{"compound": "reaction MoHCp(CO)* → MoH(CO)* + (Cp)* on Mo(110)", "method": "rev-vdW-DF2", "remark": "the barrier may be too low, as DFT didn't follow the whole path; a much lower path may exist", "TS Mo···C distance (bond cleavage) [Å]": 2.94, "modulus of the imaginary harmonic frequency of the transition structure on a rigid slab [cm^-1]": 9, "q_ads(TS), net Bader charge [e]": -1.97, "ΔE_ZPE‡ for the forward reaction [eV]": -0.12}